{"compound": "sodium azide", "space_group": "R-3m", "system": "+2% uniaxial strain along [11-20]", "method": "PBEsol+D3(BJ)", "remark": "doubtful: the cells may differ in a second way, such as a distortion that only some of them made, so their differences needn't come from the stated change", "electron effective mass [electron masses]": 1.05}
{"compound": "sphalerite zinc selenide", "system": "+1.5% biaxial strain in the (001) plane", "method": "mBJ", "electron effective mass [electron masses]": 0.19, "measured": "unstrained ZnSe (F-43m): electron mass = 0.16 m_e (zone-centre band edge, estimated for 0 K)"}
{"compound": "wurtzite zinc oxide", "system": "-1.5% biaxial strain in the (0001) plane", "method": "DFT (LDA)", "electron effective mass [electron masses]": 0.15, "measured": "unstrained ZnO (hexagonal (C6v), P63mc): electron mass = 0.28 m_e (single crystal)"}
{"compound": "AlIn2PAs2", "space_group": "I-4m2", "method": "DFT-PBEsol", "electron effective mass [electron masses]": 0.05}
{"compound": "BeMgSe2", "space_group": "P3m1", "method": "DFT-PBEsol", "electron effective mass [electron masses]": 0.21}
{"compound": "cubic sodium sulfide", "method": "DFT-PBE", "electron effective mass [electron masses]": 0.29}
{"compound": "GaSc2N3", "space_group": "I4/mmm", "method": "DFT (LDA)", "remark": "doubtful: the gap is so narrow that the bands may be inverted", "electron effective mass [electron masses]": 0.21}
{"compound": "c-boron nitride", "method": "DFT (LDA)", "electron effective mass [electron masses]": 0.38}
{"compound": "rutile SnO2", "space_group": "P42/mnm", "system": "+1.5% biaxial strain in the (001) plane", "method": "DFT-PBEsol", "electron effective mass [electron masses]": 0.18, "measured": "unstrained SnO2 (P42/mnm): electron mass = 0.3 m_e (density-of-states)"}
{"compound": "MgCd3S4", "space_group": "P-4m2", "method": "DFT-PBEsol", "electron effective mass [electron masses]": 0.16}
{"compound": "cubic strontium fluoride", "system": "at 10 GPa", "method": "SCAN", "electron effective mass [electron masses]": 0.52}
{"compound": "silver hexachloroplatinate", "space_group": "Fm-3m", "method": "DFT (r2SCAN)", "electron effective mass [electron masses]": 0.54}
{"compound": "delafossite copper scandium oxide", "space_group": "R-3m", "method": "DFT (r2SCAN)", "electron effective mass [electron masses]": 0.67}
{"compound": "Al3AsSb2", "space_group": "P3m1", "system": "-3% uniaxial strain along [0001]", "method": "LAK", "electron effective mass [electron masses]": 0.15}
{"compound": "AlCaSiH", "space_group": "P3m1", "system": "-3% biaxial strain in the (0001) plane", "method": "revPBE+D3(BJ)", "electron effective mass [electron masses]": 0.34}
{"compound": "VNa3Se4", "space_group": "I-43m", "method": "DFT-PBEsol", "electron effective mass [electron masses]": 0.62}